1. SrRhAl₄ (Pmma): DFT-r2SCAN ρ_calc 4.18 g/cm³, signed distance to the hull of all other phases (positive above) 3 meV/atom, E_coh 4.21 eV/atom, D(EF) 0.27 per eV per atom
2. Ca₂Cu₃ (Cmcm): DFT-r2SCAN ρ_calc 4.26 g/cm³, signed distance to the hull of all other phases (positive above) 29 meV/atom, E_coh 3.25 eV/atom, D(EF) 0.46 per eV per atom
3. Cu2MgSiSe3S (Cm): DFT-r2SCAN ρ_calc 4.43 g/cm³, signed distance to the hull of all other phases (positive above) 20 meV/atom, E_coh 3.78 eV/atom
4. Cu2BeSnSe4 (I-4): r2SCAN+rVV10 ρ_calc 5.57 g/cm³, signed distance to the hull of all other phases (positive above) 19 meV/atom, E_coh 3.78 eV/atom
5. Ag2CdGeTe3Se (Cm): r2SCAN+rVV10 ρ_calc 5.94 g/cm³, signed distance to the hull of all other phases (positive above) 26 meV/atom, E_coh 2.93 eV/atom
6. WCo7 (P-6m2): DFT-r2SCAN ρ_calc 11.17 g/cm³, signed distance to the hull of all other phases (positive above) 161 meV/atom, E_coh 4.97 eV/atom, D(EF) 0.96 per eV per atom
7. CuAl₂AsSe₂ (I4̄m2): r2SCAN+rVV10 ρ_calc 4.45 g/cm³, signed distance to the hull of all other phases (positive above) 13 meV/atom, E_coh 4.03 eV/atom
8. ZrSi₂O₆ (C2/c): DFT-r2SCAN ρ_calc 3.38 g/cm³, signed distance to the hull of all other phases (positive above) 84 meV/atom, E_coh 6.77 eV/atom
9. matlockite (lead chloride fluoride) (P4/nmm): DFT-r2SCAN ρ_calc 7.09 g/cm³, signed distance to the hull of all other phases (positive above) -41 meV/atom, E_coh 3.70 eV/atom [experiment: density = 7.05 g/cm³ (tetragonal, 298 K)]
10. manganese tetraboride (Pnnm): DFT-r2SCAN ρ_calc 4.52 g/cm³, signed distance to the hull of all other phases (positive above) -31 meV/atom, E_coh 5.81 eV/atom, D(EF) 0.05 per eV per atom [experiment: MnB4 (monoclinic): density = 4.45 g/cm³ (theoretical density)]
11. La₄Cu₅Sb₈ (P4mm): DFT-r2SCAN ρ_calc 7.45 g/cm³, signed distance to the hull of all other phases (positive above) 25 meV/atom, E_coh 4.03 eV/atom, D(EF) 0.20 per eV per atom
12. Ba₈PdAu₄ (R3̄m): DFT-r2SCAN ρ_calc 5.68 g/cm³, signed distance to the hull of all other phases (positive above) 21 meV/atom, E_coh 3.20 eV/atom, D(EF) 0.68 per eV per atom
13. Bi₃Se₂S₂ (C2/m): r2SCAN+rVV10 ρ_calc 6.86 g/cm³, signed distance to the hull of all other phases (positive above) 133 meV/atom, E_coh 3.01 eV/atom, D(EF) 0.378 per eV per atom
14. caesium hypophosphite (Pnma): DFT-r2SCAN ρ_calc 2.96 g/cm³, signed distance to the hull of all other phases (positive above) 41 meV/atom, E_coh 3.85 eV/atom
15. Na2HfSi2O7 (P-1): DFT-r2SCAN ρ_calc 4.39 g/cm³, signed distance to the hull of all other phases (positive above) -11 meV/atom, E_coh 6.17 eV/atom
16. AgIn₃As₂S₂ (P4̄m2): r2SCAN+rVV10 ρ_calc 5.29 g/cm³, signed distance to the hull of all other phases (positive above) 42 meV/atom, E_coh 3.36 eV/atom
17. NaAgGa₆ (P4/mmm): DFT-r2SCAN ρ_calc 5.73 g/cm³, signed distance to the hull of all other phases (positive above) 32 meV/atom, E_coh 2.71 eV/atom, D(EF) 0.23 per eV per atom
18. NiSbAs (Pmn21): r2SCAN+rVV10 ρ_calc 7.69 g/cm³, signed distance to the hull of all other phases (positive above) 10 meV/atom, E_coh 3.83 eV/atom, D(EF) 0.42 per eV per atom
19. Ca₁₀Bi₄O₃ (I4/mmm): r2SCAN+rVV10 ρ_calc 5.21 g/cm³, signed distance to the hull of all other phases (positive above) 82 meV/atom, E_coh 4.16 eV/atom, D(EF) 0.38 per eV per atom
20. NbMoTe₄ (P6̄m2): r2SCAN+rVV10 ρ_calc 7.19 g/cm³, signed distance to the hull of all other phases (positive above) 19 meV/atom, E_coh 4.17 eV/atom, D(EF) 0.13 per eV per atom
21. inverse spinel NiFe2O4 (Imma): r2SCAN+U ρ_calc 5.34 g/cm³, signed distance to the hull of all other phases (positive above) -29 meV/atom [experiment: NiFe2O4 (inverse spinel, Fd-3m): density = 5.33 g/cm³ (powder)]
22. Rb₃Au₃Sb₂ (R3̄m): DFT-r2SCAN ρ_calc 6.73 g/cm³, signed distance to the hull of all other phases (positive above) -34 meV/atom, E_coh 2.75 eV/atom
23. Ti₅Ir₃ (P4/mmm): DFT-r2SCAN ρ_calc 11.18 g/cm³, signed distance to the hull of all other phases (positive above) 18 meV/atom, E_coh 6.41 eV/atom, D(EF) 0.56 per eV per atom
24. Ta₂Ga₄C₅ (R3̄m): DFT-r2SCAN ρ_calc 9.01 g/cm³, signed distance to the hull of all other phases (positive above) 353 meV/atom, E_coh 5.84 eV/atom, D(EF) 0.15 per eV per atom